LDA gives a sheet of HfSbCl (P3m1) (2 layers) (remark: doubtful) a work function Φ of 4.22 eV.
PBEsol gives the (001) surface of rock-salt ScN (Fm-3m) (11.2 Å film) a work function Φ of 3.58 eV.
PBEsol gives the (0001) surface of Cd3Sc (P63/mmc) (9.6 Å film) a work function Φ of 4.01 eV.
PBE predicts that the (101) surface of L10 PtNi (17.4 Å film) has a work function Φ of 5.29 eV.
PBE gives a free-standing 2D crystal of W2Nb2S4Te3Se a work function Φ of 5.64 eV.
PBE gives the (010) surface of IrPtSi2 (P21/m) (8.9 Å film) a work function Φ of 4.84 eV.
PBE predicts that the (100) surface of FeMoP (Pnma) (8.8 Å film) (remark: doubtful) has a work function Φ of 4.78 eV.
LDA gives the (10-10) surface of Cu2Ag (P-3m1) (9.3 Å film) a work function Φ of 4.91 eV.
PBEsol gives a (11-20) surface slab of PtCo (about 8 Å thick ({110} on the underlying cubic axes)) a work function Φ of 4.96 eV.
PW91 predicts that a neutral Br vacancy in a sheet of HfNBr (24-atom cell) (remark: doubtful) has a work function Φ of 3.87 eV.
PBEsol predicts that the (110) surface of GeNiSi (F-43m) (5.9 Å film) has a work function Φ of 4.88 eV.
PBE gives the (10-10) surface of TaN (tantalum nitride) (P63/mmc) (7.6 Å film) a work function Φ of 4.35 eV. Measurements on TaN (phase not stated) find a work function of 4.3 eV (film, approximate, gate metal).